DFT results

- cubic AlP, Ni interstitial (Niᵢ), charge state q = 0: HSE (remark: rough, as an atom is too loosely held to be harmonic) onsite force constant Φii of the nickel atom along any direction 1.1 eV/Å²